Task: estimate the LAK with a full core hole on r2SCAN geometries result for an O atom (neighbours Ga at 1.83 Å (which has 4 O), Ga at 1.89 Å (4 O), Zn at 1.93 Å (4 O)) in amorphous oxide of Ga and Zn in the atomic ratio 1:2 (no defects, quench #3, broadening = 1 eV, energy calibrated to expt. ZnO peak) (remark: not checked against measurements; a learned potential made the glass).
Answer: O K-edge absorption cross section at the 1st of 3 peaks 0.85 Mb, absolute height of the 2nd of 3 peaks in the oxygen K-edge absorption spectrum 1.02 Mb and absolute height of the 3rd of 3 oxygen K-edge absorption peaks 0.40 Mb

Task: estimate the HSE06 on r2SCAN geometries result for a Ga atom (bonded to 4 O; 3.96 Å from the defect) at an O vacancy (charge +2; the missing O was bonded to 1 In and 2 Ga; nearest metals Ga at 2.4 Å, In at 2.5 Å, Ga at 2.5 Å, Zn at 2.9 Å and Zn at 3.3 Å) in amorphous mixed oxide of indium, gallium and zinc in the atomic proportions 1:3:2 (remark: such values missed their lab check; a learned potential made the glass; the sign means little, as η is near 1).
Answer: ⁷¹Ga C_Q -20.8 MHz

Q: What does DFT (PBEsol) give for the band of the antisymmetric Hf-N stretch of N bonded to two C and Hf (mixed with the rock of CH3 bonded to N; symmetric N-C stretch of CH3 bonded to N; 2 modes per cell) at the reacting site after the step Si-H* + Hf(NMe2)4 → Si-Hf(NMe2)3* + HNMe2 on H/4H-SiC(0001) (1 ML, Si on-top sites) (1.0 nm² per periodic cell) (remark: the product may have lower forms)?
A: The average interatomic distance in the bonds that stretch is 2.016 angstrom.

Q: What does HSE06 ΔSCF on r2SCAN+rVV10 geometries give for a Cr atom (in CrHO3; bonded to 3 O, and to O of the surface) of the adsorbed product of the step O-CrO2Cl* + H2O → O-CrO2(OH)* + HCl (earlier: CrO2Cl2 binds at O-H and loses Cl as HCl) on α-cristobalite SiO2 (101) with silanol number α_OH = 4.9 nm⁻² (single silanols) (adsorbed at a surface density of 0.61 × 10¹⁴ per cm²) (remark: not checked against measurements; the product may have lower forms; less sure, as electrons probably drifted into a level that the hole pulls down; less sure for a transition metal in a compound)?
A: The E_B(Cr 2p3/2) − E_B(Cr 2p3/2, Cr bonded to 2 O and 2 Cl in CrO2Cl2 gas) is -0.87 eV.

Task: estimate the ωB97X-D3(BJ) result for the gas-phase reaction Ru(acac)2(CO) + C6H5OH → RuH(OC6H5)(acac)2(CO) (second reactant: a molecular model of a phenolic hydroxyl; surface modeled: an oxidised carbon mask, or a resist; acac: acetylacetonate) (remark: a species has a lower, rearranged form; the path may end in a higher isomer of the product; a species is a high-lying triplet, not what would really form).
Answer: H···O separation in the product after cleavage of this bond 3.80 angstrom, product Mayer bond order for the broken hydrogen–oxygen bond 0.02, newly formed Ru–H bond distance in the product 1.57 angstrom, MBO of the newly formed Ru–H bond in the product 0.94, newly formed Ru–O bond distance in the product 2.25 angstrom and MBO of the newly formed Ru–O bond in the product 0.26

Task: estimate the LAK on r2SCAN geometries result for a Zn atom (bonded to 4 O; 3.80 Å from the defect) at an O vacancy holding one H (charge -1; as H on metal; the missing O was bonded to 3 Ga; nearest metals Ga at 1.8 Å, Ga at 1.8 Å, Ga at 2.5 Å, Ga at 3.4 Å and Ga at 3.7 Å) in amorphous oxide of Ga and Zn in the atomic ratio 5:1 (remark: such values missed their lab check; a learned potential made the glass; metals trap two of the electrons).
Answer: ⁶⁷Zn quadrupole coupling C_Q (eQV_zz/h) 50.0 MHz

Task: estimate the PBEsol on rescaled r2SCAN geometries result for a free-standing 1.36 nm diameter [110] nanowire of ScAl (Pm-3m) (36 atoms per repeat, as Al18Sc18) (remark: not checked against measurements).
Answer: energy per atom relative to the bulk crystal at 0 K 0.588 eV atom⁻¹ and excess energy per unit nominal surface area at 0 K 1.69 J/m²

Task: estimate the LAK on r2SCAN geometries result for an O atom (bonded to 4 In; 2.97 Å from the defect) at an O vacancy (charge 0; the missing O was bonded to 4 In; nearest metals In at 1.8 Å, In at 2.1 Å, In at 2.3 Å, In at 2.7 Å and Ga at 3.7 Å) in amorphous oxide of In and Ga in the atomic ratio 2:1 (remark: such values missed their lab check; a learned potential made the glass).
Answer: ¹⁷O quadrupole coupling constant (C_Q) -3.58 MHz

Q: What does r2SCAN+rVV10 give for the reaction Si-H* + SiH2(NEt2)2 → Si-NEt2* + SiH3(NEt2) (ligand's swap with surface hydrogen) on Si(100)-(2×1), with one H on each dimer atom (1.18 nm² cell) (remark: crowded by its periodic images)?
A: The change in outward dipole moment per cell from the initial surface to the transition state is 0.44 e Å, the Hirshfeld charge on the reacting H atom in the transition state is -0.12 e and the Hirshfeld charge on the reacting N atom in the transition state is -0.09 e.

Task: estimate the LAK ΔSCF on r2SCAN geometries result for an In atom (with a share of the trapped electrons; neighbours O at 2.03, 2.15, 2.21, 2.34 and 2.48 Å; nearest metal In at 2.91 Å; 2.78 Å from the defect) at interstitial H (charge -1; as a hydroxyl; nearest metals In at 2.4 Å, In at 2.6 Å, In at 2.8 Å, In at 2.8 Å and In at 3.5 Å) in amorphous oxide of In and Ga in the atomic ratio 3:1 (remark: not checked against measurements; a learned potential made the glass; it may ionize in a larger cell; metals trap two of the electrons, and in HSE06 such forms are almost never as stable as charge +1; includes a lasting rearrangement of the glass; without the cell's charged background, about 0.2 eV higher per unit of positive charge).
Answer: E_B(In 3d) − ⟨E_B(In 3d, defect-free film)⟩ -0.28 eV

Q: What does r2SCAN-D4//ωB97X-D3(BJ) give for an intermediate of the gas-phase ligand exchange TaHCl4 + BH3 → TaH2Cl3 + BH2Cl (singlet, with both the old and the new bonds) (remark: not checked against measurements)?
A: The enthalpy relative to the separated reactants at 298 K is -85.1 kJ/mol.

Q: What does DFT (PBEsol) give for H migration along the Σ5 (310)[001] symmetric tilt grain boundary in fcc Au (remark: the same calculation in r2SCAN missed its lab check)?
A: The ΔE for moving the solute from its most stable bulk Au site to the segregation site (negative = downhill) is -0.38 eV.

Q: What does CCSD(T)//ωB97X-D3(BJ) give for the gas-phase ion-pair formation e⁻ + ZrH(NHMe)3 → Zr(NHMe)3⁺ + H⁻ + e⁻ (remark: not checked against measurements)?
A: The thermochemical threshold E_th(0 K) is 7.86 eV.

Q: What does r2SCAN meta-GGA give for germanium at the coincidence-lattice interface between Ru(0001) and the O-terminated (0001) face of α-quartz SiO2 (solute coverage 1 atom per 0.82 nm², 13:4 coincidence cell, 13.9° rotation, SiO2 strained -0.9% and -0.9%) (remark: not checked against measurements; an idealized interface, with no sites tried inside the SiO2; the fracture surfaces are metastable; the bare oxygen-rich face may have a lower form)?
A: The solute free-surface segregation energy, Ru fracture surface vs bulk Ru substitutional site (negative if favourable) is -1.70 eV.

Task: estimate the HSE06 hybrid DFT result for an O vacancy near the interface of amorphous ZrO2 on amorphous SiO2 (0.6 Å into the amorphous ZrO2 from interface 2, at a site bonded to 1 Si + 2 Zr) (remark: one site in one model; one charge is only metastable; the defect moves or rebonds away from this site; a nearby site is lower; a lower state of another sort isn't counted; a lower structure may be missing; this method missed its lab check; includes rebonding).
Answer: vertical transition level relative to the a-ZrO2 valence band maximum, q = +1 → +2 0.90 eV and mass-weighted displacement ΔQ between charge states +2 and +1 18.6 amu^½ Å

Task: estimate the binary-encounter-Bethe (BEB) theory on G0W0 levels//ωB97X-D3(BJ) result for gaseous P(vinyl)2 (name: divinylphosphorus) (remark: not checked against measurements).
Answer: electron energy E_max at peak ionization cross section 66 eV